LAK on r2SCAN geometries run on amorphous mixed oxide of indium, gallium and zinc in the atomic proportions 1:4:1, O atom (bonded to 3 Ga; 2.96 Å from the defect) at interstitial H (charge +1; as a hydroxyl; nearest metals Ga at 2.4 Å, In at 2.7 Å, Ga at 3.0 Å, Zn at 3.1 Å and Ga at 3.4 Å) (remark: such values missed their lab check; a learned potential made the glass) finished: ¹⁷O NMR quadrupolar coupling parameter C_Q = 3.97 MHz
LAK on r2SCAN geometries run on amorphous In-Ga-O with In:Ga = 1:1, O atom (bonded to 1 In and 3 Ga at 1.84 to 2.23 Å), defect-free, melt-quenched sample 8 (remark: such values missed their lab check; a learned potential made the glass) finished: ¹⁷O NMR quadrupolar coupling parameter C_Q = 1.48 MHz
HSE06 on r2SCAN geometries run on amorphous In-Zn-O with In:Zn = 5:1, O atom (bonded to 3 In and 1 Zn; 2.60 Å from the defect) at interstitial H (charge -1; as H on metal; nearest metals In at 1.7 Å, In at 1.8 Å, In at 2.7 Å, Zn at 3.4 Å and Zn at 3.6 Å) (remark: such values missed their lab check; a learned potential made the glass; usually not the lowest form at this charge; the sign means little, as η is near 1) finished: ¹⁷O NMR quadrupolar coupling parameter C_Q = 1.94 MHz
LAK on r2SCAN geometries run on amorphous In-Zn-O with In:Zn = 1:5, O atom (bonded to 2 In and 2 Zn; 2.53 Å from the defect) at an O vacancy (charge +2; the missing O was bonded to 4 Zn; nearest metals Zn at 1.9 Å, Zn at 2.2 Å, Zn at 2.5 Å, Zn at 2.5 Å and Zn at 3.3 Å) (remark: such values missed their lab check; a learned potential made the glass; the sign means little, as η is near 1) finished: ¹⁷O NMR quadrupolar coupling parameter C_Q = 1.67 MHz